r2SCAN+D3(BJ) run on WMo4Se10 (Cm), sheet, 1 layer finished: mean nearest-neighbor separation = 2.526 Å, height difference Δz between the highest and lowest atoms = 3.322 Å, unit-cell parameter a = 3.304 Å, unit cell dimension b = 28.61 Å
r2SCAN run on orthorhombic Pd2Co7Fe3 (Pmmm, orthorhombic), neutral hydrogen at an interstitial site (H_i), 36 atoms/cell (remark: doubtful: two programs disagree under PBEsol) finished: highest spin moment of any atom = 3.090 μ_B